{"compound": "Co2Fe3Sb(PO4)6", "space_group": "P1", "method": "r2SCAN+U", "saturation magnetization [T]": 0.027}
{"compound": "SrPtIrO6", "space_group": "P312", "method": "DFT-r2SCAN", "average spin moment per Ir atom including induced moments [μ_B]": 3}
{"compound": "Hf4CoNiP2", "space_group": "Pm", "method": "DFT-r2SCAN", "number of electrons in occupied 3p states per P atom": 3.8, "EF-referenced center of mass of the occupied P 3p partial DOS [eV]": -4.58}
{"compound": "Ta3Nb3Rh2", "space_group": "R32", "method": "DFT-r2SCAN", "L* (CIELAB colour)": 85, "CIELAB a* (+ red, − green)": -2, "b* value": -1, "C*": 2}
{"compound": "MoNi14Ge", "space_group": "P4/mmm", "method": "DFT-r2SCAN", "largest sphere-integrated spin magnetisation [μ_B]": 0.95}
{"compound": "La2Pd4Ga3Bi", "space_group": "P-4m2", "method": "DFT-r2SCAN", "closest Pd–Ga contact distance [Å]": 2.47, "closest Pd–Bi contact distance [Å]": 2.74, "closest La–Pd contact distance [Å]": 3.35}
{"compound": "MgPd15Cu4", "space_group": "P4/mmm", "method": "DFT-r2SCAN", "Drude plasma frequency [eV]": 5.14, "rms electron group velocity at EF [×10⁵ m/s]": 3.66, "ρ0λ product [×10⁻¹⁶ Ω m²]": 8.31, "min. plasma freq. [eV]": 4.82, "largest intraband plasma frequency [eV]": 5.29, "ρλ product along the best axis [×10⁻¹⁶ Ω m²]": 8.00}
{"compound": "Mn15O28", "space_group": "P-1", "method": "r2SCAN+U", "energy above the convex hull [meV/atom]": 65, "crystallographic density Dx [g/cm^3]": 4.28}
{"compound": "K3Mn2Cl7", "space_group": "I4/mmm", "method": "r2SCAN+U+rVV10", "shear modulus [GPa]": 13.4, "E [GPa]": 35.0, "Poisson coefficient": 0.30, "crystallographic density Dx [g/cm^3]": 2.50, "inverse volume compressibility [GPa]": 29.4, "universal anisotropy index A^U": 0.58, "expt.": "density = 2.47 g/cm³ (K3Mn2Cl7 type, tetragonal, X-ray density)"}
{"compound": "Na4Y3ScO8", "space_group": "R-3m", "method": "r2SCAN shifted to the HSE06 gap", "static refractive index n(0)": 1.81, "electronic part of the relative permittivity (εel)": 3.27, "index of refraction at 589 nm": 1.84, "long-wavelength Δn": 0.091, "optical birefringence at 589 nm": 0.097, "Abbe value": 42}
{"compound": "Sr3Ga4", "space_group": "Immm", "method": "DFT-r2SCAN", "Re(ε) at 633 nm": -1.3, "imaginary permittivity ε″ at 633 nm": 15}
{"compound": "CaNi3PdB", "space_group": "P6/mmm", "method": "DFT-r2SCAN", "interband part of Im ε(ω) at a photon energy of 0.5 eV": 61, "interband part of Im ε(ω) at a photon energy of 0.75 eV": 51, "interband part of Im ε(ω) at a photon energy of 1 eV": 36, "interband part of Im ε(ω) at a photon energy of 1.25 eV": 31, "interband part of Im ε(ω) at a photon energy of 1.5 eV": 19, "interband part of Im ε(ω) at a photon energy of 2 eV": 20}
{"compound": "Pd5BiSe", "space_group": "P4/mmm", "method": "DFT-r2SCAN", "volume [Å³ per atom]": 17.5}
{"compound": "YSc3Pd2", "space_group": "Pmc21", "method": "DFT-r2SCAN", "electronic density of states at the Fermi level N(EF) [per eV per atom]": 1.05}
{"compound": "Th5Fe19P12", "space_group": "C2/m", "method": "DFT-r2SCAN", "computed energy gap [eV]": 0.00}
{"compound": "NaAgTiCl6", "space_group": "P312", "method": "r2SCAN+rVV10", "ab-plane effective electron mass [m_e]": 4.5, "electron effective mass along c [m_e]": 15}